DFT results

compound  space group  case  method  unit-cell parameter a [Å]  unit cell dimension c [Å]  calculated density [g/cm^3]  average nearest-neighbor distance [Å]  shortest Zn–neighbor distance in the first coordination shell [Å]  maximum first-shell Zn–neighbour separation r_max [Å]
Mg3O4Zn  R-3m  -2.25% biaxial strain parallel to (10-10)  PBEsol  3.005  28.58  4.591  2.071  2.094  2.153